Computed values

Within r2SCAN, the point defect Fᵢ in Ti₅Si₃ (P6₃/mcm) (in 1 bar HF + 1 bar H₂, provided no compound precipitates) (remark: not checked against measurements; beyond the dilute limit, so only a formal value) is found to have a log10 of the solubility in F atoms per host atom (100 °C) of 14.9, a log10 of the solubility in F atoms per host atom (400 °C) of 6.0 and a log10 of the solubility in F atoms per host atom (800 °C) of 1.9.
Within PBEsol, a (101) superlattice of rutile TiO2 and HfO2 (3 and 1 cation planes in turn, stress-free, space group Pc, the ideal rutile cell's axes, single domain at 0 K and fixed strain) (remark: the same calculation in r2SCAN+rVV10 missed its lab check; the rutile cell can't hold a distortion that may lower it; functionals disagree on whether it's polar; the cell is polar, so this may be a frozen ferroelectric's response; undoped rutile TiO2 comes out much too soft) is found to have a lowest principal static permittivity of 107, a middle principal static permittivity of 149 and a highest principal static permittivity of 178.
Within B3LYP-D4/C-PCM, the third transition state in the aqueous cleavage of the Si-Si bond of SiF3-SiH2PH2 (a cluster model of phosphorus-doped silicon) by OH⁻ (3 further explicit waters, etchant at 1 mol/L, associative path; at this point: 2 H transfers) is found to have a Si-Si distance (bond to the leaving group) of 4.267 Å and a magnitude of the imaginary frequency of 329 cm-1.
The reaction OH* → O* + H* (ligand's decomposition on a metal; following H2O → OH* + H) on uncovered Cu(111) surface (0.88 nm² surface cell) was studied in r2SCAN+rVV10, where its zero-point correction to the activation barrier equals -0.20 eV and its zero-point correction to the reaction energy equals -0.10 eV.
Within LAK on r2SCAN geometries, an O atom (bonded to 1 In and 2 Ga; 3.70 Å from the defect) at an O vacancy holding one H (charge -1; as H on metal; the missing O was bonded to 4 In; nearest metals In at 2.0 Å, In at 2.1 Å, In at 2.3 Å, In at 2.4 Å and In at 3.8 Å) in amorphous In-Ga oxide (In:Ga = 1:1) (remark: such values missed their lab check; a learned potential made the glass; it may ionize in a larger cell; metals trap two of the electrons, and in HSE06 such forms are almost never as stable as charge +1) is found to have a quadrupole coupling C_Q of ¹⁷O of 4.68 MHz.
a freestanding (111)-oriented Hf₀.₅Zr₀.₅O₂ thin film 5 cation layers thick, cut from the ferroelectric orthorhombic Pca2_1 phase (c-axis polarization, alternating hafnium and zirconium planes, uptake of 4 H₂O per face, negative face gaining 1 H⁺ from the positive face, both per 45 Å² cell) was studied in r2SCAN on r2SCAN+rVV10 geometries (remark: not checked against measurements; some molecules are loosely bound and turn easily; sensitive to the arrangement of H), where its vacuum level at the polarization's positive face minus that at its negative face equals 1.00 eV.
a slab model of the antipolar orthorhombic Pbca ZrO₂ (100) surface (free-standing, 6 cation layers) (Miller indices refer to a 10.1 × 5.3 × 5.1 Å cell, 2 O per 27 Å² cell on each surface replaced by 2 F each) was studied in PBEsol on r2SCAN+rVV10 geometries (remark: not checked against measurements; the bare film is only metastable), where its energy change from the bare film (per O replaced by 2 F, taking up HF and giving off H2O, negative if favorable) equals -2.229 eV.
Within HSE06 (partly with r2SCAN force constants) + T-matrix and Boltzmann transport, Ni on Si's site in 4H-SiC (P63mc) (4H polytype, hexagonal (h) Si site, charge -2, 2 unpaired electrons, no free-carrier scattering, 1e20 defects/cm³, 300 K, relaxation-time approximation) (remark: the same calculation in r2SCAN missed its lab check on dopants that give free carriers; the defect's scattering is probably a little low; leaves out scattering by the defect's spin or reorientation; from a small supercell, whose images affect the defect strongly) is found to have a phonon frequency (below which 50% of the heat is carried) of 2.4 THz and a phonon mean free path (below which 50% of the heat is carried) of 1900 nm.
Within PBEsol on HSE06 geometries, a C_{N}-N_{O} pair in Si₂N₂O (Cmc2₁) (charge -1, spin 1/2, about C1 symmetry, nucleus: C with 3 Si at 1.79 to 1.82 Å, part of the defect and with the most spin) is found to have an isotropic ¹³C hyperfine coupling a of 41.2 MHz, an axial ¹³C hyperfine coupling b (A∥ = a + 2b) of 55.5 MHz and a net spin on the atom (in its Voronoi cell) of 0.649 electrons.
Within r2SCAN+rVV10//rev-vdW-DF2, the reaction MoO2(acac)2(g) + 4/3 BH3(g) → Mo(s) + 4/3 BH2OC(CH3)(CHC(CH3)(O))(g) + 10/3 CO(g) + 3 H2(g) (acac: acetylacetonate) (remark: this method missed its lab check, putting depositions too far uphill) is found to have an electronic reaction energy of 4.14 eV, a reaction free energy with each gas at 1 bar (200 °C) of -0.07 eV, a reaction free energy with each gas at 1 bar (300 °C) of -0.81 eV and a reaction free energy with each gas at 1 bar (400 °C) of -1.55 eV.
a rearranged form of bare C54-TiSi₂(001), after adsorbing 0.6 O per nm² (1.57 nm² surface cell) was studied in r2SCAN+rVV10 (remark: a rebuilt layer, which a real surface needn't reach; from a provisional projection), where its mean ICOHP of the intact back bonds to Si, Ti before the modification (surface Ti bonded to 1 O of the added atoms) equals -1.91 eV and its mean ICOHP of the intact back bonds to Si, Ti after the modification (surface Ti bonded to 1 O of the added atoms) equals -1.75 eV.
Within LAK ΔSCF on r2SCAN geometries, a Hf atom (bonded to 8 O at 2.01 to 2.36 Å; bonded to the added O; 3.1 Å into the monoclinic HfO2(010) from the electrode's outer plane) at interstitial O (1.3 Å outside the electrode's outer plane) in a stack of W(110)/monoclinic HfO₂(010)/W(110) with an excess of 5.6 O atoms nm⁻² (remark: atoms' shifts narrowly missed their lab check; one small model of the interface; a final state screened by an electron from the metal, up to 1 eV under the poorly screened one; the oxide's binding energies are probably too high) is found to have a difference of the Hf 4f binding energy from that of gaseous HfF4 (the solid's counted from the Fermi level, and the gas's from the vacuum level) of -8.22 eV.
An ordered monolayer of the thiol C10H5F17S (R-SH → RS* + ½ H2, R = 1H,1H,2H,2H-perfluorodecyl) on pristine (111) facet of Pd (1-molecule cell, 2.54 molecules/nm²) was studied in rev-vdW-DF2 (remark: r2SCAN+rVV10's magnetism here may be an artefact), where its number of gauche bonds in the tails equals 0 per cell, its mean number of bonds to the surface equals 3 per molecule and its mean bond length from the molecule's S to the surface's Pd equals 2.43 Å.
Within RPBE, diffusion of the pair of substitutional Cu and a vacancy on Ru sites along the Σ7 (321)[-111] symmetric tilt grain boundary in CsCl-type RuAl (remark: not checked against measurements) is found to have a migration barrier (along [-111]) of 2.60 eV, a migration barrier (along [1-45]) of 2.60 eV, a migration barrier in the easiest direction minus the bulk's of 0.49 eV and a migration barrier in the easiest direction minus the bulk's, plus the segregation energy of -0.72 eV.
The band of the antisymmetric Ru-C stretch of C bonded to O and Ru (one mode per cell) at the reacting site after the step O-H* + RuCpEt(CO)2 → O-Ru(C5H5)(CO)2* + C2H6 on α-cristobalite SiO2(101) with 4.9 single silanols per nm² (1.6 nm² cell) was studied in rev-vdW-DF2 (remark: such values missed their lab check in r2SCAN+rVV10; the product may have lower forms), where its harmonic wavenumber equals 492 cm-1.
Within r2SCAN+rVV10, polar orthorhombic (Pca21) HfO₂ with Gd on 6.25% of the cation sites and compensating vacancies on 1.56% of the O sites (ε = -3% (biaxial), (001) film, Hf₃₀Gd₂O₆₃ SQS supercell, uniform P reversal, spacer and polar layers trading places) (remark: not checked against measurements) is found to have a switching barrier of 74.9 meV per formula unit, an energy of the reversed state relative to the start, with the dopants left in place of 28.1 meV per formula unit and a spontaneous polarization (half the charge switched along c) of 58.3 μC/cm².
The point defect Y_{C} in diamond (C) (charge +2, spin 3/2, about C3v symmetry, nucleus: C with 4 C at 1.52 to 1.55 Å, 2.17 Å from the atom with the most spin, mean of 6 alike) was studied in r2SCAN on HSE06 geometries (remark: the ground state is unsure), where its net spin on the atom (in its Voronoi cell) equals 0.044 electrons.
Within G0W0@ωB97X-D3(BJ)//ωB97X-D3(BJ), gaseous IrCp(CO)(py) (name: carbonyl(cyclopentadienyl)(pyridine)iridium) (remark: not checked against measurements) is found to have a binding energy of occupied level 7 (counted from the highest, with levels of like energy grouped) of 10.2 eV, a binding energy of occupied level 8 (counted from the highest, with levels of like energy grouped) of 11.3 eV, a binding energy of occupied level 9 (counted from the highest, with levels of like energy grouped) of 12.2 eV, a binding energy of occupied level 10 (counted from the highest, with levels of like energy grouped) of 12.9 eV, a binding energy of occupied level 11 (counted from the highest, with levels of like energy grouped) of 13.6 eV and a binding energy of occupied level 12 (counted from the highest, with levels of like energy grouped) of 13.8 eV.
Within harmonic transition-state theory on r2SCAN+rVV10//rev-vdW-DF2, the reaction Hf(MeCp)(NH)* → Hf(MeCp)N* + H* on Hf/N-terminated HfN(100) (remark: the same calculation in rev-vdW-DF2 missed its lab check on barriers; the barrier may be too low, as DFT didn't follow the whole path) is found to have a log10 of the forward rate constant in s⁻¹ (200 °C) of 3.1, a log10 of the forward rate constant in s⁻¹ (300 °C) of 4.7, a log10 of the forward rate constant in s⁻¹ (400 °C) of 5.9 and a log10 of the backward rate constant in s⁻¹ (300 °C, per site at unit coverages) of 6.7.
An H atom (neighbours Zn at 1.74 Å (which has 5 O), Zn at 1.76 Å (4 O), In at 2.27 Å (5 O); nearest O at 2.72 and 2.74 Å) at an O vacancy holding one H (charge +1; as H on metal; the missing O was bonded to 1 In, 1 Ga and 2 Zn; nearest metals Zn at 1.8 Å, Zn at 1.9 Å, In at 2.2 Å, Ga at 2.3 Å and Zn at 3.4 Å) in amorphous indium gallium zinc oxide with an atomic ratio of In:Ga:Zn = 2:1:3 was studied in LAK on r2SCAN geometries (remark: such values missed their lab check, which had only other elements; a learned potential made the glass; the sign means little, as η is near 1), where its quadrupole coupling C_Q of ²H equals 0.041 MHz and its field-gradient asymmetry η equals 0.90.
Within r2SCAN+rVV10, an N atom (in N2, which has no bond to the surface; bonded to N; one of 2 alike) of reacted N2O (split into N2 (with no bond to the surface) and O (on Si)) on Cl-terminated Si₀.₅Ge₀.₅(100)-(2×1) (one Cl per dimer atom) (adsorbed at a surface density of 0.82 × 10¹⁴ per cm²) (remark: one random arrangement of the alloy; other products may be lower) is found to have a bond length N-N of 1.09 Å and a height above the adsorbate-free surface's top heavy atom of 2.5 Å.
The point defect Pd_{Mo} in rhombohedral MoS₂ was studied in DD-RSH-CAM (remark: less sure for a partly filled d or f shell; a lower state may be missing), where its transition level above valence band (0/-1) equals 0.53 eV and its transition level below conduction band (0/-1) equals 0.79 eV.
Within B3LYP-D4/C-PCM, the third transition state in the aqueous cleavage of the Si-N bond of Si(NHSiH3)(NH2)2-NH2 (a cluster model of silicon nitride) by HO2⁻ (keeping its O-O bond) (3 further explicit waters, etchant at 1 mol/L, associative path; at this point: Si-N breaks) is found to have a Si-N distance (bond to the leaving group) of 2.632 Å and a magnitude of the imaginary frequency of 100 cm-1.
a P-stacked bilayer of GaSe-type GaTe on the sliding path AbbA/BccB → AbbA/CaaC (stacking order: bottom → top, anions: uppercase) was studied in r2SCAN+rVV10 (remark: not checked against measurements; the shear stress is rough), where its peak interlayer shear stress equals 265 MPa.
the splitting of adsorbed O₂ into 2 adsorbed oxygen atoms on the iridium (111) surface carrying 1.2 cyclopentadienyl groups per square nanometer (surface cell area 1.61 nm²) was studied in optB88-vdW//rev-vdW-DF2 (remark: the same calculation in rev-vdW-DF2 missed its lab check on clean surfaces' barriers; the clean surface's cell may differ in width), where its energy of the transition state less that on the clean surface, both relative to the gas equals -0.07 eV.
polar orthorhombic (Pca21) ZrO₂ with Sr on 6.25% of the cation sites and compensating vacancies on 3.12% of the O sites (in-plane lattice fixed to the polar phase's (001) plane at 0% biaxial strain, most stable orientation of this phase, one Zr₃₀Sr₂O₆₂ special quasirandom structure) was studied in r2SCAN+rVV10, where its mean Bader charge of Sr equals 1.60 e, its mean Bader charge of Zr equals 2.68 e and its mean Bader charge of O equals -1.35 e.
Randomly placed Cl atoms on Al sites in CuAl2 (I4/mcm) (2.9 per 100 lattice sites, or 4% of the Al sites) was studied in PBEsol (remark: many defects may have changed form on relaxing), where its root-mean-square displacement of the atoms from their lattice sites equals 0.24 Å and its largest principal strain against the perfect crystal at equal volume (in any cell, uncertain by up to 2 points) equals 0.5 %.
the aqueous conversion of [Sn(SO4)2]²⁻ (distorted pyramidal, with the ion at the apex, singlet, ligand bound by 4 sulfuryl O) to [Sn(SO4)2(H2O)2]²⁻ (seesaw, singlet, ligand bound by 2 sulfuryl O) (balanced by liquid water; ligand, in any protonation state: sulfate) was studied in LC-ωPBE-D3(BJ)/SMD//B3LYP-D4 with no outer waters (remark: not checked against measurements), where its standard Gibbs energy change at 25 °C equals 1.2 kJ/mol.
manganese substituted on an Mo site at the coincidence interface of tetragonal MoSi₂(110) with O-terminated low (α) quartz SiO₂(0001) (one impurity atom per 1.59 nm², near-coincidence match of 9:7 surface cells, in-plane rotation 19°, misfit accommodated by straining SiO₂ 4.4% and 4%) was studied in RPBE (remark: not checked against measurements; an idealized interface, with no sites tried inside the SiO2; the partner has distorted), where its segregation energy from a substitutional site in bulk MoSi2 (negative if bound) (most stable site) equals -1.43 eV.
the aqueous cleavage of the Si-H bond of SiH(CH3)2-H (a cluster model of hydrogen-rich SiC or SiCO) by HF (3 further explicit waters, etchant at 1 mol/L, direct path with no adduct) was studied in DLPNO-CCSD(T)/CBS//B3LYP-D4 plus ωB97M-V/SMD solvation (remark: this method missed its lab check), where its Gibbs energy barrier at 25 °C (largest rise from the reactants or any minimum reached first) equals 120.7 kJ/mol and its log10 of the Eyring rate per bond in s⁻¹ (25 °C, 1 mol/L of etchant) equals -8.4.
S on O's site next to a vacancy of O in MgO (Fm-3m) (in the lowest form on its migration path) was studied in HSE06 (remark: not checked against measurements), where its lowest principal value of the elastic dipole (positive if it expands the crystal) (charge +2, Fermi level at the valence band top) equals 19.3 eV, its middle principal value of the elastic dipole (positive if it expands the crystal) (charge +2, Fermi level at the valence band top) equals 24.0 eV and its highest principal value of the elastic dipole (positive if it expands the crystal) (charge +2, Fermi level at the valence band top) equals 26.5 eV.
Within ωB97X-D3(BJ), gaseous Cr(CO)5(N2)⁻ (doublet, in loosely held pieces, anion of: pentacarbonyl(dinitrogen)chromium) is found to have a shortest Cr-C distance of 1.813 Å and a shortest Cr-N distance of 4.404 Å.